Computed values

Calculations on a chromium substitutional on germanium (CrGe) in rutile GeO₂ (charge +1, spin 1/2, about D2h symmetry, nucleus: Cr with 6 O at 1.84 to 1.88 Å, part of the defect and with the most spin) with HSE06 hybrid DFT (remark: transition-metal guests' couplings missed their lab check; the orbital term is left out, and may be large) yield a ⁵³Cr isotropic hyperfine parameter a of 29.7 MHz and an anisotropic hyperfine constant b of ⁵³Cr (A∥ = a + 2b) of 24.9 MHz.

Calculations on Cr on Ga's site in zinc-blende GaP [F-43m] (charge -2, spin 5/2, about Td symmetry, nucleus: Cr with 4 P at 2.40 Å, part of the defect and with the most spin) with PBEsol on HSE06 geometries (remark: transition-metal guests' couplings missed their lab check; the orbital term is left out, and may be large) yield a ⁵³Cr isotropic hyperfine parameter a of 11.4 MHz and an anisotropic hyperfine constant b of ⁵³Cr (A∥ = a + 2b) of 0.00 MHz.

With HSE06 hybrid DFT, we obtain for Cr on Al's site in α-Al2O3 [R-3c] (charge -1, spin 2, about C1 symmetry, nucleus: Cr with 6 O at 1.97 to 2.20 Å, part of the defect and with the most spin) (remark: transition-metal guests' couplings missed their lab check; the orbital term is left out, and may be large) a ⁵³Cr isotropic hyperfine parameter a of 31.9 MHz and an anisotropic hyperfine constant b of ⁵³Cr (A∥ = a + 2b) of 6.99 MHz.

With HSE06 hybrid DFT, we obtain for a chromium substitutional on zirconium (CrZr) in baddeleyite (ZrO₂) (charge -1, spin 3/2, about C1 symmetry, nucleus: Cr with 6 O at 1.93 to 2.23 Å, part of the defect and with the most spin) (remark: transition-metal guests' couplings missed their lab check; the orbital term is left out, and may be large) a ⁵³Cr isotropic hyperfine parameter a of 31.6 MHz and an anisotropic hyperfine constant b of ⁵³Cr (A∥ = a + 2b) of -1.22 MHz.